We ran PBEsol on HSE06 geometries on a substitutional S impurity at the N site neighboring a substitutional Ca impurity at the Al site (S_N–Ca_Al) in aluminium nitride (AlN) (charge +1, spin 1/2, about Cs symmetry, nucleus: Al with 4 N at 1.87 to 1.90 Å, 4.51 Å from the atom with the most spin, mean of 2 alike) (remark: the isotropic part lacks core polarization) and found that its isotropic ²⁷Al hyperfine coupling a is -0.09 MHz and its axial ²⁷Al hyperfine coupling b (A∥ = a + 2b) is 1.84 MHz.